First-principles data

At the PBEsol level, MgZn (space group Amm2) shows a mean nearest-neighbour (NN) distance of magnesium for a coordination number of 12 of 3.044 Å. According to PBEsol, orthorhombic ordered Mg<sub>0.5</sub>Cd<sub>0.5</sub> (space group Amm2) has a mean nearest-neighbour (NN) distance of magnesium for a coordination number of 12 of 3.080 Å.